ALD surface step MoOCl3* + B* → MoOCl2* + BCl* on Mo(110) with 23.2 nm⁻² of preadsorbed B, 1.12 nm² cell by rev-vdW-DF2 (remark: this method missed its lab check on clean surfaces' barriers; the clean surface's value is doubtful) → ΔΔE_TS (covered − clean, each vs. gas phase) 0.81 eV
the reaction SiH2I2* → SiH2I* + I* on Si-terminated C54-TiSi2(111) precovered with 8.8 Si per nm², 1.36 nm² cell by r2SCAN+rVV10//rev-vdW-DF2 (remark: the same calculation in rev-vdW-DF2 missed its lab check on clean surfaces' barriers; the clean surface was searched harder than the layer; the clean surface's value is doubtful) → ΔΔE_TS (covered − clean, each vs. gas phase) 0.01 eV
reaction Sc(MeCp)3* → Sc(MeCp)2* + (MeCp)* on Al/Sc-terminated Al3Sc(111) precovered with 15.3 Al per nm², 2.03 nm² cell by optB88-vdW//rev-vdW-DF2 (remark: the same calculation in rev-vdW-DF2 missed its lab check on clean surfaces' barriers; the barrier may be too high, as the path starts above the reactants' lowest state; only an estimate, as no saddle converged; the clean surface's value is doubtful) → ΔΔE_TS (covered − clean, each vs. gas phase) 0.46 eV
dissociation of adsorbed CH3OH into adsorbed CH3O and H on Rh(111) with 1.9 preadsorbed Cp ligands per nm², 1.57 nm² cell by RPBE//rev-vdW-DF2 (remark: it binds differently on the clean surface; the clean surface's cell may differ in width) → ΔΔE_TS (covered − clean, each vs. gas phase) 0.04 eV
reaction N2H4* → 2 NH2* on Ru(10-15) precovered with 0.6 cymene per nm², 1.69 nm² cell, cymene: p-cymene by r2SCAN+rVV10//rev-vdW-DF2 (remark: the same calculation in rev-vdW-DF2 missed its lab check on clean surfaces' barriers; the search may have missed a lower arrangement of the layer; the clean surface's cell may differ in width) → ΔΔE_TS (covered − clean, each vs. gas phase) 0.37 eV
SiH3Cl* dissociation to SiH2Cl* and H* on the Ni/Si-terminated NiSi(111) surface at a preadsorbed CH2CHCH2 coverage of 1.7 nm⁻², 1.16 nm² cell by rev-vdW-DF2 (remark: this method missed its lab check on clean surfaces' barriers; the barrier may be too low, as DFT didn't follow the whole path; it binds differently on the clean surface; the clean surface's value is doubtful) → ΔΔE_TS (covered − clean, each vs. gas phase) -0.32 eV
elementary step Al(CH3)2Cl* → Al(CH3)2* + Cl* on the Cl-precovered (10.0 per nm²) Al-terminated Al3Ti(110) surface, 1.4 nm² cell by RPBE//rev-vdW-DF2 (remark: the surface itself rearranges; counts from the reactant's rearranged layer; may include a further rebuilding of the surface; the clean surface's value is doubtful) → ΔΔE_TS (covered − clean, each vs. gas phase) 4.98 eV
the reaction N2O* → NO* + N* on Ir(111) precovered with 1.9 (Cp) per nm², 1.61 nm² cell by rev-vdW-DF2 (remark: this method missed its lab check on clean surfaces' barriers; the layer has a lower arrangement that the search missed; the barrier may be too high, as the path starts above the reactants' lowest state; counts from the reactant's rearranged layer; the top may be too high, as its layer is in a higher form than the reactant's; the clean surface's cell may differ in width) → ΔΔE_TS (covered − clean, each vs. gas phase) 0.09 eV
the reaction Ni(CH2CHCH2)2* + H* → Ni(CH2CHCH2)* + CH3CHCH2* on Al/Ni-terminated NiAl(110) precovered with 10.7 H per nm², 0.94 nm² cell by optB88-vdW//rev-vdW-DF2 (remark: the same calculation in rev-vdW-DF2 missed its lab check on clean surfaces' barriers; the layer rearranges into a higher form than its reference, and a lower one may exist; the clean surface was searched harder than the layer) → ΔΔE_TS (covered − clean, each vs. gas phase) 0.77 eV
elementary step AlCl3F* → AlCl3* + F* on the F-precovered (8.6 per nm²) Al-terminated Al3Ta(110) surface, 1.4 nm² cell by RPBE//rev-vdW-DF2 (remark: the surface itself rearranges; only an estimate, as no saddle converged; it binds differently on the clean surface) → ΔΔE_TS (covered − clean, each vs. gas phase) 1.94 eV
reaction Cu(hfac)(cod)* + H* → Cu(cod)* + Hhfac* on Al-terminated θ-CuAl2(001) precovered with 13.7 H per nm², 1.83 nm² cell, Hhfac: hexafluoroacetylacetone (enol), cod: 1,5-cyclooctadiene, hfac: hexafluoroacetylacetonate by optB88-vdW//rev-vdW-DF2 (remark: the same calculation in rev-vdW-DF2 missed its lab check on clean surfaces' barriers; the surface itself rearranges; the layer rearranges into a higher form than its reference, and a lower one may exist; may include a further rebuilding of the surface; the clean surface was searched harder than the layer; only an estimate, as no saddle converged; it binds differently on the clean surface; the clean surface's cell may differ in width; the clean surface's value is doubtful) → ΔΔE_TS (covered − clean, each vs. gas phase) 1.28 eV
the reaction Si3H8* → SiH3SiHSiH3* + H* on Si-terminated NbSi2(10-12) precovered with 5.2 I per nm², 1.53 nm² cell by r2SCAN+rVV10//rev-vdW-DF2 (remark: the same calculation in rev-vdW-DF2 missed its lab check on clean surfaces' barriers; the layer rearranges into a higher form than its reference, and a lower one may exist; it binds differently on the clean surface) → ΔΔE_TS (covered − clean, each vs. gas phase) 1.31 eV
the reaction Ru(C6H6)(chd)* → Ru(chd)* + C6H6* on Al-terminated RuAl(100) precovered with 4.3 C2H5 per nm², 1.61 nm² cell, chd: 1,3-cyclohexadiene by rev-vdW-DF2 (remark: this method missed its lab check on clean surfaces' barriers; the barrier may be too high, as the path starts above the reactants' lowest state; the saddle has no imaginary mode on a rigid slab; the clean surface's value is doubtful) → ΔΔE_TS (covered − clean, each vs. gas phase) 0.46 eV
decomposition of SiH3Cl* to SiH2Cl* + H* over silicon-terminated tetragonal WSi2(112) with preadsorbed oxygen (12.9 atoms/nm²), 1.24 nm² cell by r2SCAN+rVV10//rev-vdW-DF2 (remark: the same calculation in rev-vdW-DF2 missed its lab check on clean surfaces' barriers; the surface itself rearranges; may include a further rebuilding of the surface; it binds differently on the clean surface; the clean surface's value is doubtful) → ΔΔE_TS (covered − clean, each vs. gas phase) 0.72 eV
bond scission in Si2H6* yielding SiH3SiH2* + H* on Si-terminated NiSi2(111) after adsorption of an additional 15.6 Si atoms nm⁻², 1.15 nm² cell by RPBE//rev-vdW-DF2 (remark: it binds differently on the clean surface) → ΔΔE_TS (covered − clean, each vs. gas phase) 0.23 eV
reaction RhCl(CO)2* → Rh(CO)2* + Cl* on Si-terminated MnP-type RhSi(011) (axes b < a < c) precovered with 7.6 Cl per nm², 1.58 nm² cell by optB88-vdW//rev-vdW-DF2 (remark: the same calculation in rev-vdW-DF2 missed its lab check on clean surfaces' barriers; the layer rearranges into a higher form than its reference, and a lower one may exist) → ΔΔE_TS (covered − clean, each vs. gas phase) 1.49 eV
dissociation of adsorbed SiH3CH3 into adsorbed SiH2CH3 and H on the Cl-covered, Si-terminated CoSi2(111) surface (9.9 Cl nm⁻²), 1.12 nm² cell by r2SCAN+rVV10//rev-vdW-DF2 (remark: the same calculation in rev-vdW-DF2 missed its lab check on clean surfaces' barriers; the layer has a lower arrangement that the search missed; the surface itself rearranges; the layer rearranges into a higher form than its reference, and a lower one may exist; may include a further rebuilding of the surface; it binds differently on the clean surface) → ΔΔE_TS (covered − clean, each vs. gas phase) 2.13 eV
dissociation of adsorbed NH3 into adsorbed NH2 and H on the N-covered, Si-terminated TaSi2(10-12) surface (7.9 N nm⁻²), 1.53 nm² cell by optB88-vdW//rev-vdW-DF2 (remark: the same calculation in rev-vdW-DF2 missed its lab check on clean surfaces' barriers; the barrier may be too high, as the path starts above the reactants' lowest state; the surface itself rearranges; the layer rearranges into a higher form than its reference, and a lower one may exist; the search may have missed a lower arrangement of the layer; may include a further rebuilding of the surface) → ΔΔE_TS (covered − clean, each vs. gas phase) -0.27 eV
AlH(CH3)2* → AlH(CH3)* + CH3* on the (110) face of IrAl, Al/Ir-terminated, with 7.8 Cl nm⁻² preadsorbed, 1.02 nm² cell by optB88-vdW//rev-vdW-DF2 (remark: the same calculation in rev-vdW-DF2 missed its lab check on clean surfaces' barriers; the saddle has no imaginary mode on a rigid slab; the surface itself rearranges; the layer rearranges into a higher form than its reference, and a lower one may exist; the barrier may be too low, as DFT didn't follow the whole path; it binds differently on the clean surface) → ΔΔE_TS (covered − clean, each vs. gas phase) 1.38 eV
reaction RuCl2(CO)3* + H* → RuCl(CO)3* + HCl* on Ru/Si-terminated CsCl-type RuSi(110) precovered with 10.3 H per nm², 0.97 nm² cell by rev-vdW-DF2 (remark: this method missed its lab check on clean surfaces' barriers; the clean surface was searched harder than the layer) → ΔΔE_TS (covered − clean, each vs. gas phase) 1.44 eV